Computed values

Formula  Symmetry  Method  Result
TiTa2C3  Immm  DFT (r2SCAN)  volume per atom 11 Å³ per atom
bismuth copper oxytelluride (BiCuOTe)  P4/nmm  HSE06 + spin-orbit coupling  intrinsic carrier conc. (T = 300 K) 2.4e+17 cm^-3; intrinsic carrier conc. (T = 600 K) 8.3e+18 cm^-3; intrinsic carrier conc. (T = 900 K) 3.8e+19 cm^-3
NaYO2  C2/c  DFT (r2SCAN)  Fröhlich electron-phonon coupling parameter for holes 6.04; mean LO phonon frequency ω_LO 66 meV
SrPtGe  P213  PBEsol + spin-orbit coupling  dimensionless electron–phonon coupling (EPC) strength λ 0.20; partial λ of the lowest three phonon branches relative to λ_tot 19 %; critical temperature for superconductivity 0.00 K; anisotropic superconducting transition temperature 0.00 K; phonon-enhanced Sommerfeld coefficient 1.6 mJ/(K² mol of formula units); total density of states at E_F (spin up + spin down) 0.19 per eV per atom